DFT results

Crystal & Case & Method & Gain in potential energy (at 2.45 fs) [eV] & Gain in potential energy (at 5.54 fs) [eV] & Gain in potential energy (at 10.3 fs) [eV] & Gain in potential energy (at 17.54 fs) [eV] & Gain in potential energy (at 25.28 fs) [eV] \\
\hline
surface obtained by adding 21.5 H atoms per nm² to bare Mo(110) & recoil ejection of H from the surface, T = 0 K, cell area A = 0.84 nm², E_recoil = 2.728 eV, outward and ⊥ surface, outermost H bound to 2 substrate Mo atoms, single trajectory & r²SCAN molecular dynamics & 0.64 & 1.69 & 2.31 & 2.46 & 2.50 \\